PBE0-D3(BJ)//ωB97X-D3(BJ) run on IrOCl4 → IrCl4 + O (gas phase) (remark: not checked against measurements) finished: BDE(0 K) = 2.92 eV